compound; system; theory; remark; result
the reaction CH3N(CH)CH2* + O* → CH3N(C)CH2* + OH* on Mo(110); -; optB88-vdW//rev-vdW-DF2; not checked against measurements; energy of reaction with all species adsorbed separately 0.77 eV
fluorinated (-111)-oriented slab of monoclinic HfO2 with 18.3 × 10¹⁴ fluorine atoms per cm²; ligand transfer F* + AlCl3 → Cl* + AlFCl2, which hands Cl to a top Hf atom (originally bonded to 5 F and 3 O), in-plane supercell area: 1.31 nm2; HSE06-D3(BJ)//r²SCAN+rVV10; "not checked against measurements; other bonds change too; the starting site has a lower form; the surface is metastable, as it has a lower form"; overall reaction energy, separated reactants to separated products 0.12 eV
reaction Mo(N(CH3)2)3(NH3)* → Mo(N(CH3)2)3* + NH3* on Mo/N-terminated β-Mo2N(001); -; optB88-vdW//rev-vdW-DF2; "this method puts whole depositions too far uphill; the program warned about an electronic state"; energy of reaction with all species adsorbed separately -1.13 eV
surface reaction CH3CHCH_ads → CH3CCH_ads + H_ads on single-crystal Ru(10-15); -; optB88-vdW//rev-vdW-DF2; not checked against measurements; energy of reaction with all species adsorbed separately -0.69 eV
dried amorphous SiO2, with strained, exposed Si and 1.4 free OH per nm²; "reaction SiH3Me → SiH2Me* + H* (opening one of the surface's Si-O bonds; SiH3Me = methylsilane), 1.45 nm² cell"; optB88-vdW//r²SCAN+rVV10; "not checked against measurements; one patch of a glass that a learned potential made; the slab has a lower form"; ΔE_rxn (separated reactants → adsorbed products) -1.79 eV
dissociation of adsorbed SiCl3F into SiCl2F* and Cl* on Si-terminated TaSi2(10-12); -; r²SCAN+rVV10//rev-vdW-DF2; not checked against measurements; energy of reaction with all species adsorbed separately -0.98 eV
Si(100)-(2×1), with one H on each dimer atom; reaction Si-H* + MoCp2H2 → Si-MoH2(C5H5)* + CpH (MoCp2H2 = bis(cyclopentadienyl)dihydridomolybdenum), 1.18 nm² cell; HSE06-D3(BJ)//r²SCAN+rVV10; not checked against measurements; "ΔE_rxn (separated reactants → adsorbed products) 0.40 eV; overall reaction energy, separated reactants to separated products 1.72 eV; energy of the separated products relative to the separated reactants, with surface annealing 0.55 eV; desorption energy E_des of the gas-phase product 1.31 eV"
the reaction CH3NH2* → CH3* + NH2* on Si-terminated C54-TiSi2(111); -; r²SCAN+rVV10//rev-vdW-DF2; not checked against measurements; energy of reaction with all species adsorbed separately -0.79 eV
Ta(NH)Br2* → Ta(NH)Br* + Br* on the N-terminated ε-TaN(10-11) surface; -; optB88-vdW//rev-vdW-DF2; this method puts whole depositions too far uphill; energy of reaction with all species adsorbed separately -0.16 eV
the reaction N2* → 2 N* on N/Ti-terminated TiN(100); -; RPBE//rev-vdW-DF2; not checked against measurements; energy of reaction with all species adsorbed separately 2.89 eV
dissociation step CHCCH(ad) → CHC(ad) + CH(ad) on Ni/Si-terminated NiSi(111) precovered with 10.4 × 10¹⁴ Si atoms/cm²; periodic surface cell of 1.16 square nanometres; r²SCAN+rVV10//rev-vdW-DF2; "not checked against measurements; the surface itself rearranges"; energy of reaction with all species adsorbed separately -0.44 eV
wurtzite-type CoO(0001) surface with a bridging OH coverage of 5.7 nm⁻² (model of the native oxide of Co); reaction O-H* + HfCp(OMe)3 → O-Hf(C5H5)(OMe)2* + MeOH (HfCp(OMe)3 = (cyclopentadienyl)trimethoxohafnium), 1.40 nm² periodic slab model; optB88-vdW//r²SCAN+rVV10; "not checked against measurements; this method nearly closes the oxide's gap"; "ΔE_rxn (separated reactants → adsorbed products) -1.85 eV; overall reaction energy, separated reactants to separated products -1.07 eV; desorption energy E_des of the gas-phase product 0.78 eV"
*AlH2I → *AlH2 + *I on the Al/Rh-terminated RhAl(110) facet; -; optB88-vdW//rev-vdW-DF2; "this method puts whole depositions too far uphill; a bond is so stretched that an adsorbate may be little more than its pieces"; energy of reaction with all species adsorbed separately -0.21 eV
bare W(110); reaction TaCl5 → TaCl4* + Cl*, 1.13 nm² cell; r²SCAN+rVV10; not checked against measurements; energy change from isolated reactants to adsorbed products, surface annealed -5.49 eV
reaction Rh(acac)(CO)* → Rh(CO)* + acac* on Si-terminated MnP-type RhSi(011) (axes b < a < c); acac: acetylacetonate; optB88-vdW//rev-vdW-DF2; this method puts whole depositions too far uphill; energy of reaction with all species adsorbed separately 0.03 eV
AlN (0001) face covered with adsorbed hydrogen; "reaction In(CH3)3(g) + H* → In(CH3)2* + CH4(g) (exchange with a surface group; the molecule's C atom bonds to the surface group's H atom, and the rest of the molecule stays on the surface) at a surface Al atom, three-quarters of the surface atoms H-terminated, A = 1.00 nm² per cell"; RPBE//r²SCAN+rVV10; "not checked against measurements; other bonds change too"; reaction energy ΔE, separated reactants → separated products -2.32 eV
AlH(N(CH3)2)* → AlH* + N(CH3)2* on Al/Ir-terminated IrAl(110); -; rev-vdW-DF2; "this method puts whole depositions too far uphill; a bond is so stretched that an adsorbate may be little more than its pieces"; energy of reaction with all species adsorbed separately 0.85 eV
surface reaction CH3CHO_ads → CH3CO_ads + H_ads on single-crystal Ir(211); -; RPBE//rev-vdW-DF2; not checked against measurements; energy of reaction with all species adsorbed separately -0.88 eV
Si44N62H26 supercell representing amorphous SiN:H with 20 at% H; reaction Si-H + HF → Si-F + H2 of one molecule with one Si-H bond, local geometry of one 1.48 Å bond selected for an energetically low transition state: target Si 1.48 Å from its H and 1.71, 1.76 and 1.79 Å from its three N, outgoing H linked to 1 Si; PBE0-D3(BJ) on r²SCAN+rVV10 geometries; "the same calculation in r2SCAN+rVV10 missed its lab check on reaction energies; the glass is a bond-switching model"; E_products − E_reactants (free molecule and empty glass as reactants, byproduct removed to the gas phase) -1.30 eV
reaction dmap* → CH3N(CH3)CH2C(CH3)O* + H* on Cu(111); dmap: 1-dimethylamino-2-propoxide; RPBE//rev-vdW-DF2; not checked against measurements; energy of reaction with all species adsorbed separately 0.42 eV
I loss from SiBr2I* to give SiBr2* and I* on the Si-terminated (210) facet of TiSi (axis convention b < c < a); -; rev-vdW-DF2; not checked against measurements; energy of reaction with all species adsorbed separately -0.19 eV
amorphous Si3N4 with 4.3 NH2 and 4.3 NH per nm²; "reaction [C4H8O]* + Ru(PhEt)(Et-chd) → [C4H8O]Ru(PhEt)* + Et-chd (Ru(PhEt)(Et-chd) = (1-ethyl-1,4-cyclohexadiene)(ethylbenzene)ruthenium) at a full inhibitor layer of butanal (bound by butanal → C4H8O*; 0.9 per nm²), 1.16 nm² cell"; rev-vdW-DF2//r²SCAN+rVV10; "not checked against measurements; a spectator ligand has slipped on or left its metal; its edge-sharing tetrahedra may be unusually reactive; one patch of a glass that a learned potential made; the slab has a lower form"; "ΔE_rxn (separated reactants → adsorbed products) 1.51 eV; overall reaction energy, separated reactants to separated products 2.30 eV"
reaction CoH(tmeda)Cl* + H* → Co(tmeda)Cl* + H2* on Al/Co-terminated CoAl(110); tmeda: tetramethylethylenediamine; r²SCAN+rVV10//rev-vdW-DF2; "this method puts whole depositions too far uphill; the energy of spin polarization is rev-vdW-DF2's; the program warned about an electronic state; the slab's lower magnetic state isn't used"; energy of reaction with all species adsorbed separately 1.61 eV
reaction Ru(cyclo[C(CHCH3)CHCHCHCH])* → Ru* + cyclo[C(CHCH3)CHCHCHCH]* on Al-terminated RuAl(100) precovered with 7.4 Al per nm²; periodic surface cell of 1.07 square nanometres; optB88-vdW//rev-vdW-DF2; "this method puts whole depositions too far uphill; an adsorbed state may be short-lived"; energy of reaction with all species adsorbed separately 0.92 eV
amorphous Si2N2O substrate exposing 1.7 NH2, 3.4 OH and 3.4 NH sites per square nanometer; "reaction O-H* + Hf(NMe2)4 → O-Hf(NMe2)3* + HNMe2 (with further changes of bonds; Hf(NMe2)4 = tetrakis(dimethylamido)hafnium), 1.18 nm² periodic slab model"; HSE06-D3(BJ)//r²SCAN+rVV10; "not checked against measurements; its edge-sharing tetrahedra may be unusually reactive; one patch of a glass that a learned potential made; other bonds change too; the slab has a lower form"; "ΔE_rxn (separated reactants → adsorbed products) -2.24 eV; overall reaction energy, separated reactants to separated products -1.81 eV; desorption energy E_des of the gas-phase product 0.43 eV"
amorphous Ta2O5 with 4.7 OH per nm²; "reaction Ru(tmm)(CO)3 → Ru(tmm)(CO)2* + CO (Ru(tmm)(CO)3 = tricarbonyl(trimethylenemethane)ruthenium) at a full inhibitor layer of butanethiol (bound by BuSH + OH* → C4H9S* + H2O; 3.1 per nm²), less one molecule per cell,, 1.27 nm² cell"; ωB97M-V//r²SCAN+rVV10; "not checked against measurements; one patch of a glass that a learned potential made; the slab has a lower form"; "ΔE_rxn (separated reactants → adsorbed products) 0.43 eV; overall reaction energy, separated reactants to separated products 0.72 eV"
elementary step AlH3(N(CH3)3)* → AlH2(N(CH3)3)* + H* over the Al-terminated Al3Ta(110) slab; -; optB88-vdW//rev-vdW-DF2; this method puts whole depositions too far uphill; energy of reaction with all species adsorbed separately 0.36 eV
Co(CO)2(NO)* → Co(CO)2* + NO* on Co/Si-terminated CoSi2(110); -; rev-vdW-DF2; this method puts whole depositions too far uphill; energy of reaction with all species adsorbed separately -0.14 eV
dissociation of SiClN(C(CH3)(NCH(CH3)2))(CH(CH3)2)* into SiN(C(CH3)(NCH(CH3)2))(CH(CH3)2)* and Cl* on Ni-terminated δ-Ni2Si(100) (b < a < c setting); -; rev-vdW-DF2; "not checked against measurements; the surface itself rearranges"; energy of reaction with all species adsorbed separately -0.23 eV
reaction Ni(iPr-amd)* + H* → Ni* + HiPr-amd* on Si-terminated NiSi2(111); HiPr-amd: N,N'-diisopropylacetamidine, iPr-amd: N,N'-diisopropylacetamidinate; r²SCAN+rVV10//rev-vdW-DF2; this method puts whole depositions too far uphill; energy of reaction with all species adsorbed separately 0.83 eV
reaction CH* → C* + H* on Si-terminated tetragonal WSi2(112); -; rev-vdW-DF2; "not checked against measurements; the surface itself rearranges"; energy of reaction with all species adsorbed separately 0.81 eV
the reaction AlI3* + CuCl* → AlClI3* + Cu* on Al-terminated θ-CuAl2(001); -; RPBE//rev-vdW-DF2; "this method puts whole depositions too far uphill; an adsorbate has partly split; the surface itself rearranges"; energy of reaction with all species adsorbed separately 0.43 eV